Computed values

Crystal & Space group & Method & Frequency of the lowest Γ-point optical mode (negative values denote imaginary frequencies) [cm⁻¹] \\
\hline
Ti₃CrCN₃ & Cm, #8 & PET-OMat-S (machine-learned potential) & 146.0 \\